LAK with a full core hole on r2SCAN geometries run on amorphous InGaZnO₄ with a low mass density of 4.75 g cm⁻³, O atom (neighbours Ga at 1.84 Å (which has 4 O), Ga at 1.90 Å (4 O), In at 2.11 Å (4 O); 2.3 Å from the defect) at an O vacancy (charge +2; the missing O was bonded to 1 In and 2 Ga; nearest metals In at 2.5 Å, Ga at 2.6 Å, Ga at 2.8 Å, Zn at 3.3 Å and Zn at 3.3 Å), spectrum broadened by 1 eV, photon energies calibrated using the experimental ZnO peak (remark: such values missed their lab check; a learned potential made the glass) finished: oxygen K-edge XAS onset (0.25 Mb cross-section threshold) = 531.87 eV, spectral centroid Ec of the oxygen K-edge absorption in the range 528 to 548 eV = 538.59 eV, X-ray absorption peak energy Ep (O K edge, 1st of 3 peaks) = 533.8 eV, energy of the 2nd of 3 maxima in the oxygen K-edge X-ray absorption spectrum = 535.4 eV, energy of the 3rd of 3 peaks in the O K-edge XAS spectrum = 538.6 eV